{"formula": "hexagonal Ba2IrSi3", "sg": "P6/mmm, #191", "xc": "r2SCAN meta-GGA", "density [g/cm³]": 5.98, "energy above competing phases [meV/atom]": 116, "cohesive energy [eV/atom]": 4.78, "states at Fermi level [per eV per atom]": 0.55}
{"formula": "rhombohedral Gd2MgO6Zr", "sg": "R3, #146", "xc": "HSE06 hybrid DFT", "formation energy [eV/atom]": -3.37}
{"formula": "LiBa4Ta3N8", "sg": "P21/c", "case": "(001) surface", "xc": "r2SCAN meta-GGA", "ionization energy [eV]": 2.55}
{"formula": "Rb7Bi6ScHf2O18", "sg": "P-31m", "xc": "r2SCAN meta-GGA", "shear modulus [GPa]": 19, "Young's modulus [GPa]": 48}
{"formula": "cubic Pt2ScZn", "sg": "Fm-3m, #225", "xc": "r2SCAN meta-GGA", "volume [Å³/atom]": 15.8}
{"formula": "monoclinic GaLa2NiO6(010)", "sg": "P2_1/c, #14", "case": "on: anion", "xc": "r2SCAN+U", "adsorption energy of H on an anion [eV]": -2.17}
{"formula": "monoclinic CuErO6Y2", "sg": "C2/m, #12", "case": "neutral oxygen monovacancy (V_O), O-rich", "xc": "r2SCAN meta-GGA", "formation energy [eV]": 2.58}
{"formula": "trigonal Li3N2Y", "sg": "P-3m1, #164", "xc": "the study of doping limits (r2SCAN, against HSE06's band edges)", "p-type doping limit above the valence-band top [eV]": 0.25, "n-type doping limit below the conduction-band bottom [eV]": 1.73, "higher doping limit [eV]": 1.73}
{"formula": "orthorhombic O4TaV", "sg": "P2_12_12, #18", "xc": "r2SCAN+rVV10", "net magnetic moment [μB/atom]": 0.00}
{"formula": "rhombohedral F24MoP7Pt2(12-32)", "sg": "R3m, #160", "xc": "r2SCAN+rVV10", "surface energy [J/m2]": 0.13}
{"formula": "trigonal GeLiMgS3", "sg": "P-31m, #162", "xc": "r2SCAN+rVV10", "bulk modulus [GPa]": 52}
{"formula": "tetragonal CsGeLiP4Zn", "sg": "I-4, #82", "xc": "r2SCAN+rVV10", "formation energy [eV/atom]": -0.44}